Calculated properties

C hopping along Si⁰-Ge(for Si³⁺)-O at a Si(110)/SiO2 interface, model G (entry 7: Si-Si 2.42 Å, Si-O-Si 128°) at +4.0% strain; PET-MAD (a learned potential); formation energy relative to the atom in crystalline Si 2.00 eV; energy change in the hop 0.573 eV
Ca diffusion step along O-Si⁴⁺-O in a-SiO₂ (model A, site 1, θ(Si-O-Si) = 119°, 138°); r2SCAN (CP2K, on a learned potential's structure); energy change in the hop -0.00249 eV; migration barrier 0.0671 eV